DFT results

r2SCAN gives Ca2Pt2Ga [C2/c] a volume per atom of 21.1 A^3/atom.

r2SCAN+rVV10 gives the (10-11) surface of Sc2InSe [P63/mmc] an E_vac − EF of 3.69 eV.

PBEsol gives C₃GaZr₄ [P6₃/mmc] a formation energy per atom of -0.88 eV per atom.

r2SCAN gives a neutral Cd vacancy in CaCd2P2 [P-3m1] (Cd-rich) an E_f of 1.78 eV.